Calculated properties

- gas-phase dissociative ionization e⁻ + MoEtCl → MoCl + C2H5⁺ + 2 e⁻: ωB97M-V//ωB97X-D3(BJ) (remark: not checked against measurements) thermochemical threshold energy at 0 K 10.46 eV
- lead-doped tetragonal HfO₂ (space group P42/nmc) with Pb on 6.25% of its cation sites and compensating vacancies on 3.12% of its O sites, stress-free, one quasi-random Hf30Pb2O62 cell: r2SCAN+rVV10 (remark: this method missed its lab check; the tetragonal cell is distorted, and is tetragonal only on average) energy relative to the polar Pca21 phase 21.9 meV per formula unit
- the reaction CHCC* → CCC* + H* on Mo(111): r2SCAN+rVV10//rev-vdW-DF2 (remark: not checked against measurements) reaction energy (each species adsorbed separately) 0.55 eV
- methyl-terminated amorphous SiO₂ with residual OH (2.8 Si-CH₃ and 1.4 OH per nm²), a model of SiOCH, (cyclopentadienyl)tris(dimethylamido)hafnium adsorbed, 1.45 nm² cell: transition-state theory on ωB97M-V//r2SCAN+rVV10 (remark: not checked against measurements; one patch of a glass that a learned potential made; the slab may have a lower form) Arrhenius activation energy of molecular desorption (250 °C) 0.95 eV, log10 of the rate constant of molecular desorption in s⁻¹ (150 °C) 8.3, log10 of the rate constant of molecular desorption in s⁻¹ (250 °C) 10.5, log10 of the rate constant of molecular desorption in s⁻¹ (350 °C) 11.9, log10 of the rate constant of molecular desorption in s⁻¹ (450 °C) 13.0
- bulk InP (F-43m) in which 1.56% of the phosphorus sites are occupied by oxygen (impurity density 3.1×10²⁰ cm⁻³), periodic array of neutral dopants, at the undoped r2SCAN+rVV10 lattice, no spin-orbit coupling: TASK on r2SCAN geometries (remark: not checked against measurements; its carriers are neither clearly free nor bound) shift of the valence band edge on doping (aligned at the host's cores) -0.028 eV, spectral weight kept by the valence band edge 96 %, share of the valence band edge on O 0.4 %, spin splitting of the valence band edge (minority minus majority) 0.005 eV
- near-interface oxygen vacancy in the a-Al₂O₃/ZnO(112̄0) stack, 0.5 Å into the amorphous Al2O3 from interface 1, total charge +2, reaction: H in the O vacancy + H on a nearby anion → the vacancy + H2: r2SCAN + transition-state theory with a kT/h prefactor (remark: one path at one site in one model; not checked against measurements) log10 of the zero-point-corrected forward rate per second (at 125 °C) 5.2, log10 of the zero-point-corrected forward rate per second (at 400 °C) 8.6
- Si₀.₅Ge₀.₅(100)-(2×1):H (one H per dimer atom), etch step (*GeH)(*Si)2SiH + H2O(g) → (*GeH)(*Si)SiH(OH) + *SiH (H2O breaking the Si-Si back bond), at the Si that starts bonded to H at 1.49, Si at 2.35, Si at 2.36 and Ge at 2.46 Å, whose 2.36 Å bond breaks, 1.22 nm² cell: r2SCAN+rVV10 (remark: one random arrangement of the alloy) zero-point correction to the activation barrier (from the adsorbed state) -0.05 eV, zero-point correction to the transition-state energy (relative to the separated reactants) 0.00 eV, zero-point correction to the adsorption energy before reaction 0.04 eV, zero-point correction to the reaction energy (from the separated reactants to the product) 0.01 eV
- reaction RuO(tmm)* → RuO* + tmm* on Ru(10-11), tmm: trimethylenemethane: optB88-vdW//rev-vdW-DF2 (remark: the same calculation in rev-vdW-DF2 missed its lab check; DFT didn't follow the whole path) activation barrier from the adsorbed reactant 0.63 eV
- SiH2(NEt2)2 adsorbed on 4H-SiC(0001), with one OH on each top Si atom, coverage 0.56 per nm², intact: ωB97M-V//r2SCAN+rVV10 (remark: not checked against measurements; an idealized termination) adsorption energy (negative if bound) -0.73 eV
- gas-phase dissociative electron attachment e⁻ + SbH2(tBu) → SbH2 + tBu⁻: r2SCAN-D4//ωB97X-D3(BJ) (remark: not checked against measurements) thermochemical threshold energy at 0 K 2.00 eV
- isolated system of one neutral nitrogen atom and one neutral neon atom, lowest electronic state found, spin-unrestricted: scalar-relativistic CCSD(T) (remark: unlike r2SCAN's) net number of unpaired spins (0.7 Å apart) 3
- a-HfO₂ (6.7 OH/nm²), surface O atom (bonded to H and 2 Hf, and to Zr of the adsorbate; 2.2 Å below the adsorbate-free surface's top heavy atom) beside intact adsorbed ZrCl4, coverage 0.84 per nm²: r2SCAN+rVV10 (remark: one small patch, and a learned potential made the glass; a bond of the surface opens) bond length O-H 0.97 Å, shortest bond length O-Hf 2.24 Å, longest bond length O-Hf 2.35 Å, bond length O-Zr (to the adsorbate) 2.24 Å
- fcc Rh(111) / 7 atomic planes of Ta-terminated rock-salt TaN(111) / fcc Cu(111) junction, listed from the bottom up, matched at 12:9:13 surface cells, strained by up to 1.2%, each crystal's close-packed rows turned from the last one's by 30° then 14°: LAK + Landauer transport (remark: the same calculation in r2SCAN missed its lab check on sharp joins of pure metals; an idealized interface; a layer is distorted or partly rebuilt; a lower structure may exist) specific resistance 2.55 fΩ m², mean electron reflection probability (incident from the lower Rh) 86.3 %, mean electron reflection probability (incident from the upper Cu) 72.2 %, Landauer conductance per area 0.3103 ×10¹⁵ S/m²
- Cu(111) (clean surface), bis(ethylcyclopentadienyl)ruthenium adsorbed on a full inhibitor layer of benzotriazole (bound by benzotriazole → C6H4N3* + ½ H2; 4.7 per nm²), 1.48 nm² cell, gas at 10 Pa: transition-state theory on optB88-vdW//r2SCAN+rVV10 (remark: not checked against measurements; with estimated vibrations) log10 of the equilibrium fractional coverage by the intact molecule, ignoring reactions (250 °C) -7.9
- MoOI₂* → MoI₂* + O* on the Si-terminated Mo₃Si(110) surface: rev-vdW-DF2 (remark: this method puts whole depositions too far uphill) reaction energy (each species adsorbed separately) 0.26 eV
- a-TiO₂ (4.1 OH/nm²), HfCl4 adsorbed on a full inhibitor layer of trimethoxy(propyl)silane (bound by Si(nPr)(OMe)3 + H* → SiC5H13O2* + CH4O; 2.0 per nm²), less one molecule per cell,, 1.46 nm² cell: ωB97M-V//r2SCAN+rVV10 (remark: not checked against measurements; one patch of a glass that a learned potential made) molecular adsorption energy (negative if bound) -2.00 eV